Simulation summary

| Compound | Symmetry | Theory | Remark | Result |
|---|---|---|---|---|
| Ru2MoMg | P4/mmm, No. 123 | DFT-r2SCAN | - | average interband contribution to Im(ε) in the 800–2500 nm range 32 |
| Sc3ZrCo8 | R3m | DFT-r2SCAN | - | principal component of the electric field gradient at the zirconium site -0.16 ×10²¹ V/m²; η of the EFG at Zr 0.00; magnitude of e²qQ/h at the Zr site 0.695 MHz; position of the highest-frequency peak in the zirconium NQR spectrum 0.208 MHz |
| Ag2Ba3Si2 | C2/m, No. 12 | DFT-HSE06 | - | theoretical bandgap energy 0.00 eV |
| Al7Ag2Sc3 | R-3m, No. 166 | DFT-r2SCAN | - | number of electrons in occupied 3d states per Sc atom 1.9; E_F-referenced center of mass of the occupied Sc 3d partial DOS -1.50 eV; number of electrons in occupied 4d states per Ag atom 9.7; E_F-referenced center of mass of the occupied Ag 4d partial DOS -6.11 eV; number of electrons in occupied 3p states per Al atom 2.5; E_F-referenced center of mass of the occupied Al 3p partial DOS -3.58 eV |
| Pd4NiTi5 | P4/mmm, No. 123 | DFT-r2SCAN | - | μ_0M 0.067 T; degree of spin polarisation at the Fermi energy 7 % |
| Zn4Mg3Sr2 | Cmce, No. 64 | DFT-r2SCAN | - | ε″ (interband, 0.5 eV) 108; ε″ (interband, 0.75 eV) 66; ε″ (interband, 1 eV) 46; ε″ (interband, 1.25 eV) 34; ε″ (interband, 1.5 eV) 24; ε″ (interband, 2 eV) 12 |
| Ga2Au2AgMgY3 | Amm2, No. 38 | DFT-r2SCAN | - | theoretical band gap including spin-orbit coupling 0.00 eV |
| La2AsN | P2/c, No. 13 | r2SCAN+rVV10 | - | number of electrons in occupied 4p states per As atom 3.8; mean energy of the filled arsenic 4p states measured from the valence band edge -1.53 eV; number of electrons in occupied 2p states per N atom 3.9; mean energy of the filled nitrogen 2p states measured from the valence band edge -2.16 eV |
| NiMg4La | Pmma, No. 51 | DFT-r2SCAN | metallic, and in good metals electrons carry most of the heat | ratio of bulk to shear moduli (K/G) 2.64; longitudinal speed of sound 4.45 km/s; shear wave velocity 2.23 km/s; average speed of sound 2.51 km/s; T_D 263 K; glass limit of κ_lat 0.62 W m-1 K-1 |
| Cd2EuSb2 | P-3m1, No. 164 | r2SCAN+rVV10 | - | density of states at the Fermi level with spin-orbit coupling 0.10 per eV per atom |
| V2RhSe4 | C2/m, No. 12 | DFT-r2SCAN | - | NN V–Se separation 2.47 angstrom; NN Rh–Se separation 2.51 angstrom |
| Y2TeSe | R3m | r2SCAN+rVV10 | - | partial DOS of Y 4d states at E_F per eV and Y atom 0.17; partial DOS of Te 5s states at E_F per eV and Te atom 0.002; partial DOS of Te 5p states at E_F per eV and Te atom 0.015; partial DOS of Se 4p states at E_F per eV and Se atom 0.012 |
| Zn2Ni21B20 | I4/mmm, No. 139 | DFT-r2SCAN | - | ε″ (interband, 3 eV) 10; ε″ (interband, 5 eV) 8.3 |
| CuGaGeTe4 | I-4 | r2SCAN+rVV10 | - | average Cu Bader charge 0.20 e; average Ga Bader charge 0.65 e; average Ge Bader charge 0.41 e; average Te Bader charge -0.32 e |
| Ba4KCl10 | C2/m, No. 12 | r2SCAN+rVV10 | - | smallest chlorine–chlorine separation d_min 2.79 angstrom; NN K–Cl separation 2.99 angstrom; NN Ba–Cl separation 3.13 angstrom |
| AgCu3Pd2 | P4/mmm, No. 123 | DFT-r2SCAN | metallic, and in good metals electrons carry most of the heat | Wiedemann–Franz estimate of the electron thermal conductivity in PBEsol at 300 K 260 W m-1 K-1; ratio of bulk to shear moduli (K/G) 3.56; longitudinal speed of sound 4.52 km/s; shear wave velocity 2.04 km/s; average speed of sound 2.30 km/s; T_D 287 K; glass limit of κ_lat 0.84 W m-1 K-1 |